Crystal	Symmetry	Case	Method	Remark	Result
rhombohedral ScSiSe<sub>3</sub>	No. 148	2D sheet, 4 layers	rVV10	-	ionisation energy 6.3 eV
tetragonal VNi<sub>2</sub>Al	No. 123	(110) surface plane, 7.5 Å film	DFT-LDA	-	density of states within about 0.2 eV of the Fermi energy 0.868 states/eV per atom
tetragonal Ru<sub>3</sub>ZnSi<sub>2</sub>	No. 123	(110) surface plane, 8.2 Å film	vdW-DF-C09	doubtful: it includes the strain energy of another functional's geometry	γ<sub>surf</sub> 2.6 J/m^2
Ti3FeS6	P-31c	neutral Fe interstitial, 40-atom cell	PBEsol+DMFT	-	largest local d moment surviving at long times in the paramagnet 3.013 μ_B; largest instantaneous d-shell magnetic moment 3.147 μ_B
cubic cadmium polonide	No. 216	neutral antisite Po on the Cd sublattice, 32-atom cell	HSE06 hybrid DFT	-	calculated maximum bandgap in the neighbourhood of the Fermi energy 0.396 eV
Mn3Fe4Co2Ni	Pmmm	(110) surface, 4.0 Å film	DFT (PBEsol)	doubtful	γ<sub>surf</sub> 2.9 J/m^2
rhombohedral SrNi<sub>4</sub>O<sub>8</sub>	No. 166	-	DFT-LDA	-	density of states within about 0.4 eV of the Fermi energy 0.690 states/eV per atom; spin polarization ratio near the Fermi energy 38.18 %; largest atomic spin magnetic moment 0.887 μ_B
tetragonal ZrTiPd<sub>2</sub>Cu<sub>2</sub>In<sub>2</sub>	No. 115	Ge incorporated on the In sublattice (14-fold site), 1 in 8	DFT (PBEsol)	-	density of states within about 0.4 eV of the Fermi energy 0.414 states/eV per atom
rock-salt ZrN	Fm-3m	Cr substituting for Zr, 6.25% Cr	r2SCAN meta-GGA	doubtful	net spin magnetisation per cell 2.722 μ_B
hexagonal MgCu<sub>3</sub>Zn<sub>2</sub>	No. 194	-	WC	-	calculated band gap 0.0 eV
rhombohedral lanthanum orthoferrite	No. 167	(11-20) surface plane, 8.2 Å film	r2SCAN meta-GGA	-	density of states within about 0.2 eV of the Fermi energy 0.304 states/eV per atom; spin polarization ratio near the Fermi energy -47.97 %; largest atomic spin magnetic moment 3.560 μ_B
NaGaAs	C2/m	neutral Na vacancy, 36-atom cell, from the pure elements	r²SCAN+D3(BJ)	doubtful: it includes the strain energy of another functional's geometry	formation energy E<sub>f</sub> 1.6 eV
trigonal Ta<sub>5</sub>Mo	No. 164	(10-10) surface plane, 12.0 Å film	HSE06 hybrid DFT	-	workfunction 3.7 eV
InAl2NP2	I-4m2	(100) surface, 9.4 Å film	DFT (PBEsol)	-	ionisation energy 4.8 eV
Ta<sub>4</sub>Cr	-	thin (100)-oriented layer, about 7 Å thick ({210} on the underlying cubic axes), with Nb for the outermost Ta	HSE06 hybrid DFT	-	workfunction 3.9 eV
tetragonal NbWMo<sub>2</sub>Si<sub>8</sub>	No. 139	-	HSE06 hybrid DFT	-	density of states within about 0.4 eV of the Fermi energy 0.184 states/eV per atom